Simulation summary

Task: estimate the PET-OMAD-S (machine-learned potential) result for In$_{4}$GaAlN$_{3}$As$_{3}$ (space group Cm).
Answer: isotropic shear modulus μ (Hill approximation) 28.01 GPa, Hill-averaged Young's modulus 75.47 GPa, frequency of the highest optical mode at Γ in the computed cell 553.3 cm^-1, enthalpy of mixing ΔH$_{mix}$ from the P31m end members Ga$_{5}$AlN$_{3}$As$_{3}$ and In$_{5}$AlN$_{3}$As$_{3}$ -35.54 meV/atom, Hill-averaged Poisson ratio 0.347 and empirical Vickers hardness estimate 4.230 GPa

Task: estimate the PET-MAD-S 1.6 (machine-learned potential) result for Rb2TeBrCl3I2 (space group Cm).
Answer: isotropic shear modulus μ (Hill approximation) 4.43 GPa, Hill-averaged Young's modulus 11.54 GPa, frequency of the highest optical mode at Γ in the computed cell 250.7 cm^-1, enthalpy of mixing ΔH$_{mix}$ from the I4/m end members Rb$_{2}$TeBr$_{4}$I$_{2}$ and Rb$_{2}$TeCl$_{4}$I$_{2}$ 1.019 meV/atom, Hill-averaged Poisson ratio 0.302 and v$_{L}$ (polycrystal) 2.055 km s⁻¹

Q: What does rVV10 give for InGa$_{5}$TeSe$_{5}$ (space group Cm)?
A: The isotropic shear modulus μ (Hill approximation) is 15.30 GPa, the Hill-averaged Young's modulus is 39.00 GPa and the Hill-averaged Poisson ratio is 0.274.

Q: What does DFT (PBEsol) give for Zn$_{2}$Sn$_{2}$GeO$_{8}$ (space group C2/m)?
A: The isotropic shear modulus μ (Hill approximation) is 27.20 GPa, the Hill-averaged Young's modulus is 69.42 GPa, the Hill-averaged Poisson ratio is 0.276, the v$_{L}$ (polycrystal) is 3.975 km s⁻¹ and the transverse acoustic velocity v$_{T}$ in polycrystalline form is 2.212 km s⁻¹.